First-principles data

## monoclinic ZnLi6Ge3Te2S8 (C2)
the study of doping limits (r²SCAN+rVV10, against HSE06's band edges) results
p-type doping limit above the valence-band top: 1.06 eV
n-type doping limit below the conduction-band bottom: 1.07 eV
lower doping limit: 1.06 eV

## kesterite SnZnAg2S4, (100) surface
the study of adsorption in HSE06+D4 (starting from r²SCAN+rVV10's structures) results
adsorption energy of O by HSE06+D4: 1.83 eV
adsorption energy of S by HSE06+D4: -0.10 eV
adsorption energy of O less that of S by HSE06+D4: 1.93 eV